Computed values

We ran PBE0 on a neutral Ca vacancy in CaMg4O5 [R-3m] (40-atom cell) and found that its calculated gap between filled and empty levels is 0.000 eV, its net spin moment of the cell is 1.998 μB and its largest spin moment on one atom is 0.281 μB.